Simulation summary

| compound | space group | theory | result |
|---|---|---|---|
| Y₂ZnGe | C2/m | PET-OMat-S (machine-learned potential) | Hill-averaged shear modulus G_H 30.08 GPa; Hill Young's modulus E_H 78.36 GPa; Poisson's ratio (Voigt–Reuss–Hill average) 0.303; longitudinal sound speed in the polycrystalline material 4.274 km s⁻¹; transverse acoustic velocity v_T in polycrystalline form 2.274 km s⁻¹; elastic Debye temperature θ_D 267.8 K |
| Cs2AgRhF6 | Fm-3m | SevenNet-l3i5 (machine-learned potential) | Hill-averaged shear modulus G_H 7.54 GPa; Hill Young's modulus E_H 21.25 GPa; elastic modulus C11 42.41 GPa; elastic modulus C12 37.03 GPa; elastic modulus C44 14.58 GPa; Poisson's ratio (Voigt–Reuss–Hill average) 0.409 |
| Ca₂GeO₄ (dicalcium germanate) | Fddd | PBEsol0 | Hill-averaged shear modulus G_H 47.04 GPa; Hill Young's modulus E_H 122.8 GPa; Poisson's ratio (Voigt–Reuss–Hill average) 0.305; longitudinal sound speed in the polycrystalline material 6.658 km s⁻¹; transverse acoustic velocity v_T in polycrystalline form 3.527 km s⁻¹; elastic Debye temperature θ_D 491.7 K |
| Tl₃SeF | P2₁/m | PET-MAD-S 1.6 (machine-learned potential) | Hill-averaged shear modulus G_H 4.52 GPa; Hill Young's modulus E_H 12.39 GPa; Poisson's ratio (Voigt–Reuss–Hill average) 0.369; longitudinal sound speed in the polycrystalline material 1.634 km s⁻¹; transverse acoustic velocity v_T in polycrystalline form 0.744 km s⁻¹; elastic Debye temperature θ_D 81.36 K |
| KRhS₂ | C2/m | HSE06 | Hill-averaged shear modulus G_H 40.48 GPa; Hill Young's modulus E_H 102.5 GPa; Poisson's ratio (Voigt–Reuss–Hill average) 0.266; longitudinal sound speed in the polycrystalline material 5.456 km s⁻¹; transverse acoustic velocity v_T in polycrystalline form 3.081 km s⁻¹; elastic Debye temperature θ_D 375.5 K |
| Zr₂Co₂Al | P4/mbm | PET-OMat-S (machine-learned potential) | Hill-averaged shear modulus G_H 43.55 GPa; Hill Young's modulus E_H 118.2 GPa; elastic modulus C11 182.7 GPa; elastic modulus C12 102.0 GPa; elastic modulus C13 123.4 GPa; elastic modulus C33 175.4 GPa |
| AgPb₂ClBr₄ | C2/m | MACE-MPA-0+D3(BJ) (machine-learned potential) | Hill-averaged shear modulus G_H 12.09 GPa; Hill Young's modulus E_H 32.75 GPa; Poisson's ratio (Voigt–Reuss–Hill average) 0.354; longitudinal sound speed in the polycrystalline material 2.851 km s⁻¹; transverse acoustic velocity v_T in polycrystalline form 1.355 km s⁻¹; elastic Debye temperature θ_D 150.1 K |
| Fe₇InN₂ | Fm-3m | SevenNet-l3i5 (machine-learned potential) | Hill-averaged shear modulus G_H 59.28 GPa; Hill Young's modulus E_H 165.2 GPa; elastic modulus C11 352.6 GPa; elastic modulus C12 210.5 GPa; elastic modulus C44 52.52 GPa; Poisson's ratio (Voigt–Reuss–Hill average) 0.393 |
| CaNiCN | P4/nmm | MACE-MPA-0 (machine-learned potential) | Hill-averaged shear modulus G_H 66.01 GPa; Hill Young's modulus E_H 169.0 GPa; elastic modulus C11 179.3 GPa; elastic modulus C12 120.6 GPa; elastic modulus C13 84.86 GPa; elastic modulus C33 212.6 GPa |
| AuPO4 | I-4 | PBEsol | Hill-averaged shear modulus G_H 44.59 GPa; Hill Young's modulus E_H 107.4 GPa; elastic modulus C11 236.4 GPa; elastic modulus C12 -52.33 GPa; elastic modulus C13 39.62 GPa; elastic modulus C33 62.82 GPa |
| ordered Cd₀.₅Zn₀.₅S | I-42d | PBEsol | Hill-averaged shear modulus G_H 24.83 GPa; Hill Young's modulus E_H 66.60 GPa; elastic modulus C11 90.63 GPa; elastic modulus C12 60.72 GPa; elastic modulus C13 59.93 GPa; elastic modulus C33 86.35 GPa |
| Rh₈Ni | I4/mmm | MACE-MPA-0 (machine-learned potential) | Hill-averaged shear modulus G_H 133.1 GPa; Hill Young's modulus E_H 344.4 GPa; elastic modulus C11 472.5 GPa; elastic modulus C12 144.5 GPa; elastic modulus C13 213.9 GPa; elastic modulus C33 409.0 GPa |
| VSnS4 | Imma | MACE-MPA-0 (machine-learned potential) | Hill-averaged shear modulus G_H 23.81 GPa; Hill Young's modulus E_H 59.78 GPa; Poisson's ratio (Voigt–Reuss–Hill average) 0.255; longitudinal sound speed in the polycrystalline material 4.358 km s⁻¹; transverse acoustic velocity v_T in polycrystalline form 2.498 km s⁻¹; elastic Debye temperature θ_D 296.6 K |
| SrIr2CuGa4 | R-3m | PET-OMat-S (machine-learned potential) | Hill-averaged shear modulus G_H 24.34 GPa; Hill Young's modulus E_H 66.01 GPa; elastic modulus C11 161.0 GPa; elastic modulus C12 82.88 GPa; elastic modulus C13 43.29 GPa; elastic modulus C33 83.95 GPa |
| Ti₂AgAl₃ | Cmmm | PET-OMat-S (machine-learned potential) | Hill-averaged shear modulus G_H 57.90 GPa; Hill Young's modulus E_H 146.4 GPa; Poisson's ratio (Voigt–Reuss–Hill average) 0.265; longitudinal sound speed in the polycrystalline material 6.120 km s⁻¹; transverse acoustic velocity v_T in polycrystalline form 3.463 km s⁻¹; elastic Debye temperature θ_D 452.1 K |
| MgScTiS₄ | Imma | SevenNet-0 (machine-learned potential) | Hill-averaged shear modulus G_H 20.56 GPa; Hill Young's modulus E_H 56.02 GPa; Poisson's ratio (Voigt–Reuss–Hill average) 0.362 |